hydroxylated monoclinic HfO2(-111), with 2.3 terminal OH and 2.3 bridging OH per nm², band of the bend of OH bonded to Hf (one mode per cell) at the reacting site before the step O-H* + MoOCl4 → O-MoOCl3* + HCl, 1.3 nm² cell / r2SCAN+rVV10 (remark: such values missed their lab check in r2SCAN+rVV10; other bonds also changed, which the equation doesn't show) / harmonic normal-mode frequency 693 cm^-1
bare Pnma-NiSi(010) (shortest cell edge along b), Br atom (bonded to Si of the surface) of reacted TiBr4 (split into Br3Ti (on Ni and Si) and Br (on Si)), coverage 0.89 per nm² / RPBE ΔSCF on r2SCAN+rVV10 geometries (remark: its lab check passed, but had no case like this; the thin slab distorts; the surface is metastable, as it has a lower form; other products may be lower) / Br 3d5/2 core-level binding energy relative to EF (calibrated against one experimental peak) 68.89 eV
the reaction SiH3CH3* → CH3* + SiH3* on Si-terminated MnP-type RhSi(011) (axes b < a < c) precovered with 4.4 CH2CHCH2 per nm², 1.58 nm² cell / harmonic transition-state theory on optB88-vdW//rev-vdW-DF2 (remark: the same calculation in rev-vdW-DF2 missed its lab check on clean surfaces' barriers; the layer rearranges into a higher form than its reference, and a lower one may exist; the barrier may be too high, as the path starts above the reactants' lowest state) / 300 °C reverse rate constant per site at unit coverages, log10(k/s⁻¹) -26.1
diamond (C), substitutional niobium impurity (NbC), charge -1, spin 1, about Td symmetry, nucleus: C with 4 C at 1.54 to 1.56 Å, 2.96 Å from the atom with the most spin, mean of 12 alike / r2SCAN on HSE06 geometries (remark: in a test radical the isotropic part was over 25% off the all-electron value) / isotropic ¹³C hyperfine coupling constant 1.52 MHz / ¹³C anisotropic hyperfine parameter b (A∥ = a + 2b) 0.56 MHz
TaN in Fm-3m, free-standing 0.59 nm diameter [110] nanowire, 8 atoms per repeat, as Ta4N4 / r2SCAN meta-GGA (remark: magnetic here, unlike the bulk, perhaps spuriously) / average bond length change upon relaxation from the ideal cut -3.0 % / maximum wire width measured from nucleus to nucleus 4.8 Å
beta-Ga2O3 in No. 12, complex of an oxygen vacancy and a carbon atom occupying an oxygen lattice site (VO–CO), on the O site with 3 Ga neighbours at a mean 1.91 Å and the O site with 4 Ga neighbours at a mean 2.01 Å, net spin 1 μB at charge +1 and 0 μB at charge 0, in a metastable form at charge 0 / HSE06 hybrid DFT (remark: one charge is never the lowest (negative U); the host also self-traps holes; such barriers missed their lab check, and real ones can be far lower) / classical hole capture barrier at charge 0 from the configuration coordinate diagram 0.80 eV / Eb (Marcus), hole capture, q = 0 1.14 eV
alpha-Al2O3, gold atom occupying an aluminum lattice site (AuAl), net spin 1 μB at charge +1 and 2 μB at charge 0 / HSE06 + one-dimensional multiphonon theory (remark: from an extrapolated curve; other routes probably dominate; depends on where the coupling is taken; such values missed their lab check badly, and real capture can be far faster) / direct multiphonon hole capture cross-section at 300 K, charge state 0 3.8e-21 cm² / direct multiphonon hole capture cross-section at 150 K, charge state 0 3e-21 cm² / direct multiphonon hole capture cross-section at 450 K, charge state 0 6.7e-21 cm² / Cp (300 K, direct multiphonon capture, defect charge q = 0 before capture) 3e-14 cm³/s / activation energy of the hole capture cross section near 300 K for charge state 0 0.03 eV
bare GaSb(110), etch step HF(g) → F (on 1 Ga) + H (on 1 Sb) (HF splitting its H-F bond, starting over Ga and Sb), 1.58 nm² cell / r2SCAN+rVV10 / ZPE(TS) − ZPE(adsorbed reactant) -0.14 eV / vibrational zero-point correction to the saddle-point energy relative to the infinitely separated reactants -0.10 eV / zero-point vibrational energy (ZPVE) correction to the pre-reaction adsorption energy 0.04 eV / change in zero-point energy from the separated reactants to the product -0.03 eV
acetylacetonate transfer from adsorbed Al(acac) to the Rh(100) surface to leave a bare Al adatom, acac: acetylacetonate / rev-vdW-DF2 (remark: DFT didn't follow the whole path) / Al-O separation at the saddle point for the dissociating bond 1.79 Å / magnitude of the imaginary vibrational wavenumber at the saddle point, slab kept rigid 116 cm^-1 / Bader charge on the adsorbate in the transition state (net) 0.65 e / ZPE correction to Ea,fwd 0.00 eV
amorphous InGaZnO4 quenched at 270 K/ps, O atom (bonded to 1 Ga and 2 Zn; to 2 Ga and 2 Zn without the defect; 3.58 Å from the defect) at interstitial H (charge +1; as a hydroxyl; nearest metals Ga at 2.4 Å, Zn at 2.5 Å, Ga at 3.2 Å, Ga at 3.3 Å and In at 3.4 Å) / LAK on r2SCAN geometries (remark: such values missed their lab check; a learned potential made the glass) / electric quadrupole coupling constant C_Q of the O-17 nucleus -4.39 MHz
gaseous Ni((CH3)3CNH)Cl / r2SCAN-D4//ωB97X-D3(BJ) (remark: the singlet is spin-contaminated, so the true gap may be twice this) / singlet–triplet splitting E(S) − E(T) 40.0 kJ mol⁻¹
vapor-phase ligand metathesis of HfHF3 with BH3 giving HfH2F2 and BH2F / ωB97M-V//ωB97X-D3(BJ) (remark: not checked against measurements) / enthalpy change from reactants to products at 298 K 79.3 kJ mol⁻¹ / ΔrG(100 °C, 1 bar) 73.6 kJ mol⁻¹ / ΔrG(200 °C, 1 bar) 72.1 kJ mol⁻¹ / ΔrG(300 °C, 1 bar) 70.7 kJ mol⁻¹ / ΔrG(400 °C, 1 bar) 69.4 kJ mol⁻¹
SrO-terminated (001) surface of tetragonal SrTiO3, bare before adsorbing 7.4 HBr per nm², 1.21 nm² cell / r2SCAN+rVV10 (remark: a rebuilt layer, which a real surface needn't reach) / mean q_Bader(Sr) before modification, lifted surface Sr bonded to 5 added Br atoms 1.61 e / mean net Bader charge after modification, lifted surface Sr atoms bonded to 5 added Br atoms 1.60 e / avg. Sr–O backbond length, pre-modification (only bonds left intact, raised surface Sr with 5 added Br attached) 2.756 Å / d_avg of uncleaved strontium–oxygen back bonds once the surface is modified (lifted surface Sr carrying 5 added Br) 3.358 Å
fluorosilicate glass (SiOF) with 7 atomic percent fluorine (model composition Si36F8O68), reaction Si-O + HBr → Si-Br + H-O of one molecule with one Si-O bond, at one 1.62 Å bond picked as typical, with the attacked Si bonded to 4 O, and the leaving O to 2 Si at an angle of 142° to the bond / r2SCAN+rVV10 (remark: barely checked against measurements; the glass is a bond-switching model; probably about 0.2 eV too low, to judge by coupled cluster on molecules; the highest of 2 saddles) / TS energy (relative to the isolated molecule and bare glass) 1.75 eV / E_act with respect to the molecule's most favorable state next to the bond 2.20 eV
adsorbed Zn monomer on TiN(111) precovered with one monolayer of O in the positions of the next N atoms, unreacted with the surface / DFT (PBEsol) (remark: the same calculation in r2SCAN+rVV10 missed its lab check; an idealized termination) / adsorption energy relative to the isolated gas-phase atom (positive = exothermic) 0.06 eV
amorphous In-Zn oxide (In:Zn = 1:5), Zn atom (bonded to 4 O; 3.23 Å from the defect) at an O vacancy holding one H (charge -1; as H on metal; the missing O was bonded to 2 In and 1 Zn; nearest metals In at 1.7 Å, Zn at 1.8 Å, In at 2.6 Å, Zn at 2.8 Å and In at 3.0 Å) / r2SCAN meta-GGA (remark: such values missed their lab check; a learned potential made the glass; it may ionize in a larger cell; metals trap two of the electrons, and in HSE06 such forms are almost never as stable as charge +1) / ⁶⁷Zn C_Q -21.9 MHz / quadrupole asymmetry parameter η 0.72
4H-SiC, complex of a sulfur atom occupying a carbon lattice site and a germanium atom occupying a silicon lattice site (SC–GeSi), on the hexagonal site of C and the hexagonal site of Si, net spin 0 μB at charge +2 and 1 μB at charge +1 / r2SCAN meta-GGA (remark: the pair isn't bound at some charges; such energies were too low in their lab check) / vertical absorption energy for exciting an electron from the defect at charge +1 to the conduction band 1.12 eV / Eem^vert (h⁺ capture, initial q = +1) 1.49 eV
mono-F-terminated Ge(110), one F per top-layer Ge, etch step F(g) → F (on its neighbour Ge), with the surface's Ge-Ge parted (the first reaction of F• near the Ge-Ge chain bond of (*Ge)(*GeF)2GeF), 1.36 nm² cell / r2SCAN+rVV10 (remark: not checked against measurements) / ΔE_rxn (separated reactants → product) -3.03 eV
tetragonal PbZr0.5Ti0.5O3(001) thin film (space group P4mm) with rhodium (001) top and bottom electrodes shorted together, 17 cation planes thick, ending in PbO, ordered alloy, fcc Rh strained to fit the film, single domain / LDA on r2SCAN+rVV10 geometries (remark: the same calculation in r2SCAN+rVV10 missed its lab check; the electrode is strained by up to 6.0%; an interface reacted; includes any change in the interface's bonding) / Φn(P away from electrode) − Φn(P toward electrode) -0.02 eV
interstitial Si near the interface of SiO2 on Si(001) (model 3), 1.0 Å into the amorphous SiO2 from interface 1, bonded to 3 O at charge +2, bonded to 1 H + 3 Si at charge 0 / HSE06 hybrid DFT (remark: one site in one model; shallow levels aren't counted; includes a wider rearrangement of the stack; the defect moves or rebonds away from this site) / thermodynamically stable charge state across the entire band gap of Si 0.00 e
a shorted capacitor of wurtzite Al0.67Sc0.33N (0001) between Mo(110) electrodes, 8 cation planes thick, ordered alloy with zigzag chains of the rarer cation, bcc Mo strained to fit the film, abrupt single-domain model, polarized from bottom to top, with one N moved from the film's outermost layer into the electrode at the top interface, one per 83 Å², neutral cell, planes counted from the interface that the polarization points away from / r2SCAN+rVV10 (remark: not checked against measurements) / g(EF) for cation layer 1 0.043 per eV per cation / g(EF) for cation layer 2 0.0048 per eV per cation / g(EF) for cation layer 3 0.00062 per eV per cation / g(EF) for cation layer 4 0.00012 per eV per cation / g(EF) for cation layer 5 0.00044 per eV per cation / g(EF) for cation layer 6 0.0017 per eV per cation
single layer PbGeSe2 of SnS type (upper: Ge and Se, lower: Pb and Se), in a form with no polar shift, on its own relaxed lattice / r2SCAN meta-GGA (remark: not checked against measurements) / ΔE vs. the polar structure 159.50 meV per 4-atom cell
bare CoSi2(111), ending in a Si-Co-Si trilayer, surface Si atom (bonded to 3 Co and 2 Si, and to Br and Ti of the adsorbate; 0.1 Å below the adsorbate-free surface's top heavy atom; one of 2 alike) beside intact adsorbed TiBr4, coverage 0.91 per nm² / r2SCAN on r2SCAN+rVV10 geometries (remark: partly dissociated, with a bond stretched by over 18%; at best metastable, as a reacted form is lower) / Bader charge on Si in the ground state 0.70 e / QTAIM charge of Si in the presence of the core hole, including the hole's charge -0.29 e
AlN(0001) with 0.75 F per top-layer Al atom, surface F atom (bonded to Al; 0.1 Å below the adsorbate-free surface's top heavy atom; F-Al 1.67 Å; one of 2 alike) beside intact adsorbed aniline, coverage 1.00 per nm² / HSE06 ΔSCF on r2SCAN+rVV10 geometries (remark: its lab check passed, but had no case like this; the slab has an unscreened polarization field; the slab's own field lowers the top's lines by roughly 0.55 eV against the substrate's; a bond of the surface opens) / F 1s core-level binding energy (CLBE, from the surface's pre-adsorption vacuum level, aligned to one measured peak) 690.65 eV